{"compound": "Ba3Ag2", "space_group": "R-3", "system": "-2% uniaxial strain along [11-20]", "method": "GGA-PBEsol", "average volume per atom [Å³ per atom]": 38.6}